Computed values

AlN(10-10), with one NH2 on each top Al and one H on each top N, band of the antisymmetric C-H stretch of CH3 bonded to N (mixed with the C-H stretch of CH3 bonded to N; the lower in wavenumber of 2 such; 5 modes per cell) at the reacting site after the step N-H* + Hf(NMe2)4 → N-Hf(NMe2)3* + HNMe2, 0.9 nm² cell | rev-vdW-DF2 (remark: the product may have lower forms) | intensity-weighted harmonic frequency ΣI_iω_i/ΣI_i: 2840 1/cm
reaction SiH3SiHSiH3* → SiH3SiH* + SiH3* on Si/Ti-terminated C54-TiSi2(131) (axes a < b < c) | rev-vdW-DF2 (remark: this method missed its lab check; the saddle has no imaginary mode on a rigid slab; the barrier may be too low, as DFT didn't follow the whole path) | E_TS − E_IS, with the adsorbed reactant as initial state: 0.06 eV
MnP-type NiSi(010) / 3.5 C atoms nm⁻² / MnP-type NiSi(010), sequence from the lowest layer up, close-packed atomic rows parallel to each other | LAK + Landauer transport (remark: the same calculation in r2SCAN missed its lab check on sharp joins of pure metals; an idealized interface) | RA: 1.11 fΩ m² | mean electron reflectivity: 38.0 % | area-normalised Landauer conductance, G/A: 0.3433 ×10¹⁵ S/m²
fragmentation of gaseous IrCl(CO)3⁺ to Ir(CO)3⁺ and a neutral Cl atom | ωB97M-V//ωB97X-D3(BJ) (remark: not checked against measurements) | 0 K dissociation energy: 2.68 eV
InGaZnO4 (amorphous, low density, 5.24 g/cm³), O atom (bonded to 1 In and 2 Zn at 1.90 to 2.01 Å), non-defective cell, melt-quench realization 6 | DFT (r2SCAN) (remark: such values missed their lab check; a learned potential made the glass) | ¹⁷O QCC (C_Q): 5.76 MHz | EFG asymmetry parameter η: 0.65
Ru (ruthenium) [#194], N–vacancy complex, N at a site neighboring 3 Ru | DFT (r2SCAN) | q_Bader(N): -0.85 e | N Bader volume: 9.6 Å^3
clean Mo(110), (diisopropylamino)silane adsorbed on a full inhibitor layer of aniline (bound by aniline → C6H6N* + ½ H2; 2.6 per nm²), less one molecule per cell,, lateral cell area: 1.54 nm² | r2SCAN+rVV10 (remark: not checked against measurements) | ΔE_ads for the molecularly adsorbed state (negative = stable): -3.58 eV
polar orthorhombic (Pca21) ZrO2, (101) film at -1% biaxial strain | r2SCAN+rVV10 (remark: not checked against measurements) | computed VBM–CBM gap: 4.40 eV
GeH4 on the fully Si–H terminated Si(111) surface, adsorbed as the whole molecule, 0.87 per square nanometre | ωB97M-V//r2SCAN+rVV10 (remark: not checked against measurements) | ΔE_ads (negative means binding): -0.18 eV
amorphous SiO2 with 4.1 OH per nm², reaction OH* + PhSH → SPh* + H2O (PhSH = benzenethiol), 1.45 nm² cell, gas at 10 Pa | transition-state theory on r2SCAN+rVV10 (remark: not checked against measurements; one patch of a glass that a learned potential made; the slab has a lower form) | Arrhenius-form activation energy for release of the gaseous product from the surface at 250 °C: 0.21 eV | log10 of the pre-exponential of the product desorption step in s⁻¹ at 250 °C: 14.5 | log10 of the rate coefficient for desorption of the gaseous product in s⁻¹ at 250 °C: 12.4
ferroelectric o-phase (Pca21) Hf0.5Zr0.5O2 (001) layer between two grounded B-terminated ZrB2 (0001) contacts, 8 cation planes thick, ordered alloy, AlB2-type ZrB2 strained to fit the film, abrupt single-domain model, polarization counted from cubic fluorite, planes counted from the interface that the polarization points away from | r2SCAN+rVV10 (remark: not checked against measurements) | DOS at the Fermi level in cation layer 1: 0.048 per eV per cation | DOS at the Fermi level in cation layer 2: 0.0016 per eV per cation | DOS at the Fermi level in cation layer 3: 8.6e-05 per eV per cation | DOS at the Fermi level in cation layer 4: 1e-05 per eV per cation | DOS at the Fermi level in cation layer 5: 1.4e-05 per eV per cation | DOS at the Fermi level in cation layer 6: 0.00017 per eV per cation
gaseous RuOBr4, name: tetrabromooxoruthenium | ωB97X-D3(BJ) | interatomic distance d(Ru-O): 1.595 Å | Ru–Br interatomic distance (central atom to ligand): 2.381 Å | Br-Ru-Br bond angle (min.): 84 degrees | max. bond angle Br-Ru-Br: 142 degrees | bond angle ∠(Br–Ru–O): 109 degrees
reaction Sc(Me-amd)* → Sc(CH3NC(CH3)NCH2)* + H* on Al/Sc-terminated Al3Sc(111), Me-amd: N,N'-dimethylacetamidinate | optB88-vdW//rev-vdW-DF2 (remark: this method puts whole depositions too far uphill) | surface reaction energy ΔE, each adsorbate in its own cell: 0.08 eV
F at the coincidence interface of Ir(111) with Ti(0001), one solute atom per 1.02 nm², matched at 16:13 surface cells, rotated by 13.9°, Ti strained by 2.7% and 2.7% | DFT (r2SCAN) (remark: this method missed its lab check; an idealized interface, with no sites tried inside the Ti; the interface's composition is only metastable; a lower structure may exist; a lower, rearranged form isn't counted; the conductor would break within itself first) | Δ(2γ_int) per solute atom in the Rice-Wang model, solute on the Ir fracture surface (negative = embrittling): 1.29 eV | segregation-induced change in ideal work of fracture per unit area, solute ending up on the Ir fracture surface: 0.20 J/m2
CH2CHCHC adsorbed on Co/Si-terminated CoSi(100) | rev-vdW-DF2 | shortest adsorbate-to-substrate C–Si bond distance: 1.81 Å | shortest adsorbate-to-substrate C–Co bond distance: 2.03 Å | max. C-C bond length (adsorbate): 1.44 Å | longest carbon-hydrogen bond length in the adsorbate: 1.10 Å
cubic boron arsenide, magnesium-for-boron substitution (Mg_{B}), q = -1, no scattering by free electrons or holes | PBEsol (partly with r2SCAN force constants) + T-matrix and Boltzmann transport (remark: the same calculation in r2SCAN missed its lab check on dopants that give free carriers) | number density of defects degrading the 300 K lattice thermal conductivity by 10%: 4.6e+17 cm^-3 | number density of defects degrading the 300 K lattice thermal conductivity by 50%: 5.1e+18 cm^-3
(10-14) surface of NiCl2, top Ni atom (originally bonded to 5 Cl) carrying 2 dmae (the surface has 2 Cl fewer; dmae = 2-dimethylaminoethoxide), lateral cell area of 1.44 nm² | r2SCAN+rVV10 | QTAIM charge of the Ni atom: 1.16 e | combined Bader charge of the ligands: -0.99 e | displacement of the Ni atom toward the vacuum: -0.17 Å | shortest Ni–surface bond length: 2.27 Å | residual coordination number of the Ni atom to the surface: 3
reaction cyclo[CH(SiI2)CHCHCHCH]* → cyclo[CH(SiI)CHCHCHCH]* + I* on Si-terminated hexagonal MoSi2(10-11) | harmonic transition-state theory on rev-vdW-DF2 (remark: this method missed its lab check on barriers; the surface itself rearranges; no saddle, as the path falls straight to the products) | base-10 logarithm of the forward reaction rate constant in s⁻¹ at 200 °C: 7.9 | base-10 logarithm of the forward reaction rate constant in s⁻¹ at 300 °C: 8.5 | base-10 logarithm of the forward reaction rate constant in s⁻¹ at 400 °C: 9.0 | common logarithm of the rate constant of the back reaction in s⁻¹ per site, at 300 °C and unit coverages: -1.1
Co-substituted Pbca HfO2 (antipolar orthorhombic), Co/(all cations) = 9.38%, compensating O vacancy site fraction = 4.69%, 0 GPa, Hf29Co3O61 quasirandom supercell, single configuration | r2SCAN+rVV10 | ECN of Co: 5.1 | average length of bonds to Co: 2.078 Å | ECN of Hf: 6.6 | average length of bonds to Hf: 2.124 Å | ECN of O: 3.4 | average length of bonds to O: 2.122 Å
vacant Ru site in amorphous Ru50Ta50, mean of the per-site values | DFT (r2SCAN) (remark: not checked against measurements; a learned potential made the glass; only 2 sites gave a value; sites were chosen for an easy hop of the host's atom) | Ru–vacancy exchange barrier for a neighbouring Ru atom: 0.70 eV
Si–O bond cleavage in Si(OSiH3)2F-OSiH3 (SiO2 cluster model) by HF with H3PO4 in aqueous solution, 3 extra explicit H2O, [preassociated etchant] = 1 M, associative mechanism | PBE0-D3(BJ)/SMD//B3LYP-D4 (remark: this method missed its lab check; in ωB97M-V/SMD it lies below a neighboring minimum, so is no barrier from that side) | Gibbs free energy change from the isolated reactants to the second transition state (hydrogen transfer) at 25 °C: 47.4 kJ/mol
aqueous cleavage of the Si-O bond of SiF2-O in the ring SiF2O(SiH2O)4 (a cluster model of SiO2) by H3PO4, 3 additional explicit water molecules, 1 M etchant, associative mechanism | LC-ωPBE-D3(BJ)/SMD//B3LYP-D4 (remark: this method missed its lab check) | ΔG(separated reactants → reactant complex) at 25 °C: 23.4 kJ/mol | activation free energy from the separated reactants to the first transition state (Si–O bond formation) at 25 °C: 25.2 kJ/mol | relative free energy ΔG of the adduct IM1 at 25 °C (separated reactants taken as zero): 15.0 kJ/mol | Gibbs energy ΔG of the 2nd intermediate (addition complex) relative to the infinitely separated reactants at 25 °C: 38.1 kJ/mol | relative Gibbs energy of TS3 (Si-O scission, 25 °C, separated reactants = 0): 47.5 kJ/mol | free energy of the product complex with respect to the isolated reactants at 25 °C: 41.7 kJ/mol
dissociative ionization of gaseous YCl by electron impact to form Y⁺ + Cl + 2 e⁻ | B2GP-PLYP-D3(BJ)//ωB97X-D3(BJ) (remark: not checked against measurements; a ground state's spin is unsure) | thermodynamic threshold energy at 0 K: 11.42 eV
zinc blende Al0.67Sc0.33N with Be on 4.17% of the cation sites and O on 4.17% of the anion sites, stress-free, one quasi-random Al30Sc16Be2N46O2 cell | DFT-LDA (remark: not checked against measurements) | cell parameter a: 4.483 Å
amorphous-state HfF4, reaction Hf(HCOO)2* + 2 F* → Hf vacancy + HfF2(HCOO)2(g) at a top Hf atom (originally bonded to 6 F), lateral cell area of 1.39 nm² | HSE06-D3(BJ)//r2SCAN+rVV10 (remark: not checked against measurements; one site of one small amorphous model) | E_des of the etch product: 3.41 eV
free pair of neutral lithium and fluorine atoms, lowest-energy electronic solution found, vs. two non-interacting atoms | scalar-relativistic MP2 (remark: not checked against measurements) | pair potential V(r) at r = 0.9 Å: 8.205 eV | pair potential V(r) at r = 1 Å: 1.937 eV | pair potential V(r) at r = 1.1 Å: -1.833 eV | pair potential V(r) at r = 1.2 Å: -4.031 eV
an isolated pair of neutral Fe and Lu atoms, lowest electronic state found, the interaction energy over the bare nuclei's repulsion | scalar-relativistic r2SCAN (remark: not checked against measurements) | screening function χ at an internuclear separation of 0.3 Å: 0.114 | screening function χ at an internuclear separation of 0.35 Å: 0.0884 | screening function χ at an internuclear separation of 0.4 Å: 0.0682 | screening function χ at an internuclear separation of 0.45 Å: 0.0530 | screening function χ at an internuclear separation of 0.5 Å: 0.0419 | screening function χ at an internuclear separation of 0.6 Å: 0.0269
the gas-phase dissociative electron attachment e⁻ + Al(NCO) → Al + NCO⁻ | B2GP-PLYP-D3(BJ)//ωB97X-D3(BJ) (remark: not checked against measurements) | thermodynamic threshold energy at 0 K: 1.79 eV
reaction SiHCl* → SiH* + Cl* on Si-terminated ZrSi2(021) (axes c < a < b) | harmonic transition-state theory on r2SCAN+rVV10//rev-vdW-DF2 (remark: the same calculation in rev-vdW-DF2 missed its lab check on barriers) | base-10 logarithm of the forward reaction rate constant in s⁻¹ at 200 °C: 7.5 | base-10 logarithm of the forward reaction rate constant in s⁻¹ at 300 °C: 8.4 | base-10 logarithm of the forward reaction rate constant in s⁻¹ at 400 °C: 9.0 | common logarithm of the rate constant of the back reaction in s⁻¹ per site, at 300 °C and unit coverages: 0.9
a shorted capacitor of wurtzite Al0.67Sc0.33N (0001) between Al(111) electrodes, 8 cation planes thick, ordered alloy with zigzag chains of the rarer cation, fcc Al strained to fit the film, abrupt single-domain model, with 1 N added for each outermost cation at its top interface, polarized toward the top interface | r2SCAN+rVV10 (remark: not checked against measurements; an electrode reconstructed; a band edge is near the Fermi level in r2SCAN+rVV10, so carriers may spill into the film) | zero-field out-of-plane polarisation of the structure at the film centre, referenced to the layered hexagonal structure: 102.3 μC/cm² | mid-film electric displacement: 100.3 μC/cm²
monoclinic hafnium oxide, vacancy–tin defect pair (V_{O}–Sn_{Hf}), O site with Hf coordination number 3 and average bond distance 2.08 Å, supercell moment 1 μB for charge -1, 0 μB for charge -2 | DD-r2SCAN | total mass-weighted distortion ΔQ (-1/-2): 2.16 amu^½ Å | maximum ionic displacement between the -1 and -2 charge states: 0.15 Å
Y2CH2 [P-3m1], r2SCAN structure | r2SCAN with spin–orbit coupling | v_F (Fermi-surface average): 4.07 ×10⁵ m/s